Computed values

## TiNiSi2 (space group P4/nmm), (100) surface, 10.7 Å film
r²SCAN+rVV10 results
work function φ: 4.58 eV

## TlInBr3 (space group No. 146), Pb atom occupying an In lattice site (site 2 of 2), 1 in every 6 substituted
DFT-PBEsol results
remark: doubtful: the moment doesn't fit the electron count, so bands are partly filled on this k-mesh
net μ_spin per cell: 0.556 μ_B
maximum site-projected spin moment: 0.108 μ_B

## V2CoNiSi2(11-20) surface (space group No. 166), 3.8 Å slab
DFT-r2SCAN results
remark: doubtful
DOS near EF (about ±0.2 eV): 0.724 states/eV per atom
spin polarization P close to the Fermi level: 30.26 %
maximum site-projected spin moment: 2.009 μ_B

## Cs2Pd3S4(110) surface (space group No. 69), 5.4 Å slab
PET-OMat-S (machine-learned potential) results
γ_surf: 0.57 J m⁻²

## MgZr3Pt2PdIn2 (space group Cm), neutral In-on-Zr antisite (13-fold site), 27-atom cell, from the pure elements
r²SCAN+SOC results
remark: doubtful: it includes the strain energy of another functional's geometry
energy of formation: 1.35 eV

## Al2TeSe4 (space group No. 87), Cl atom occupying a Se lattice site, 1 in every 16 substituted
LMBJ results
net μ_spin per cell: 1 μ_B
maximum site-projected spin moment: 0.418 μ_B

## ScRhAs (space group No. 157), P atom occupying an As lattice site (next to 6 Rh and 3 Sc), 1 in every 9 substituted
DFT (LDA) results
remark: doubtful: it includes the strain energy of another functional's geometry
substitution energy: -0.72 eV

## TaMo3S4Se4 (space group No. 6), nanosheet, number of layers: 1
HSE06+D3(BJ) results
DOS near EF (about ±0.2 eV): 0.178 states/eV per atom